Calculated properties

crystal	case	functional	remark	result
polar orthorhombic (Pca21) ZrO2 with Se on 3.12% of the anion sites	stress-free, Zr32O62Se2 cell, single domain, axis 1 the long one and 3 along the polarization as counted from fluorite	r2SCAN	not checked against measurements	elastic stiffness constant C44 56 GPa; elastic stiffness constant C55 80 GPa; elastic stiffness constant C66 115 GPa
NiAl(110) with 1.1 Br per nm² on its terrace	etch step *Ni + *Br → NiBr(g) (the Ni is an adatom, and takes Br from the terrace), 0.92 nm² surface cell	RPBE//r2SCAN+rVV10	not checked against measurements; another form of the site takes a further ligand with no barrier; the open-shell product is less sure	Ea,overall (largest rise from any state to a later one, incl. desorption) 2.72 eV